Computed values

Compound  Space group  System  Functional  Remark  Result  experiment
Zr2ScN  P63/mmc  -  SevenNet-0 (machine-learned potential)  -  formation enthalpy -0.94 eV per atom  -
ZrMgO3  P4mm  -  r2SCAN+D3(BJ)  doubtful  hole effective mass mh* harmonically averaged over directions 1.525 mₑ  -
Mg2Cd2TeSe3  Pm  -  r2SCAN+D3(BJ)-ATM  -  hole effective mass mh* harmonically averaged over directions 0.395 mₑ  -
AlBN2  R3m  on the lattice of GaBN2  G0W0+BSE  -  index of refraction n at a wavelength of 589 nm accounting for electron-hole attraction 2.204  -
HgAuCsTe2  Cmme  -  r2SCAN  -  electron band mass 0.47 mₑ  -
Sn2S3  C2/m  -  r2SCAN  -  optical reflectance for 589 nm light 22.18 %; real part of the complex refractive index at 589 nm 2.628; k at 589 nm 0.589; real part of the complex refractive index at 193 nm 1.635; k at 193 nm 2.160  -
Fe3RuTi4  I4/mmm  I4/mmm order with 50% unlike pairs  PET-OMat-S (machine-learned potential)  -  bulk modulus B 183 GPa  -
ZnTe  F-43m  +2.4% shear strain between [110] and [001]  LDA  -  calculated direct band gap 0.993 eV  unstrained ZnTe (F-43m): band gap = 2.3 eV (bulk)
Na2CsP  Fm-3m  -  r2SCAN  -  wavenumber of the lowest-lying optical phonon at the Brillouin zone centre (negative if imaginary) 88.95 cm-1  -
NiZrGeAs  P4/nmm  -  MACE-MPA-0 (machine-learned potential)  -  atomic volume 16.3 Å³ per atom  -
Pb2GaO3Br  P4/nmm  at 9 GPa  HSE06  -  calculated direct band gap 2.632 eV  -
ordered Hg0.25Zn0.75S  Amm2  Imm2 order  HSE06  -  formation enthalpy -0.74 eV per atom  -
Hf2TaS3Se3  Cm  on the lattice of TaPt2S3Se3  vdW-DF-C09  -  calculated electronic band gap 0.00 eV  -
ScInAl2O6  Cm  -  HSE06  -  calculated electronic band gap 5.03 eV  -
Ta2VPd9  P4/mmm  -  MVS  -  net spin moment 0.27 Bohr magnetons per atom  -
Ga6Al2Sc  P6/mmm  -  vdW-DF3-opt2  -  atomic volume 17.7 Å³ per atom  -
AlZnSc2  P4/mmm  -  HSE12  -  calculated electronic band gap 0.00 eV  -
Zr2MnPt9  P4/mmm  -  AM05  -  calculated electronic band gap 0.00 eV  -
HgPb2SSe2  Cmc21  -  PBEsol  -  θD from elastic constants 164.6 K  -
IrW4MoTa6  Imm2  -  HISS  -  calculated electronic band gap 0.00 eV  -
AcLaTl2Te3Se  P1  -  r2SCAN+rVV10  doubtful: it includes the strain energy of another functional's geometry  energy per atom referenced to the Pm atomic arrangement -3.471 meV/atom  -
ordered In0.5Al0.5As  P3m1  -  PET-OMat-S (machine-learned potential)  -  atomic volume 26.4 Å³ per atom  -
Pb4ZnSe5  R-3m  -  r2SCAN  -  calculated direct band gap 0.561 eV  -
MnBaSb2O8  C2/m  spins up-up-down  LDA  -  largest local spin magnetic moment μ_spin 2.548 Bohr magnetons; energy relative to the ferromagnetically initialized state -18.38 meV per Mn atom  -